Calculated properties

Compound, Symmetry, Functional, Transport spin polarisation P_t (negative for minority spin) [%], "ω_p,min over all directions [eV]", Largest principal value of the plasma frequency tensor [eV], ρλ figure of merit [10⁻¹⁶ Ω m²], Resistivity–mean free path product along the most favorable axis [10⁻¹⁶ Ω m²], Highest ρλ among the transport axes [10⁻¹⁶ Ω m²]
ZrS, P4/nmm, r2SCAN meta-GGA, 0.00, 2.68, 6.95, 9.6, 7.2, 28.3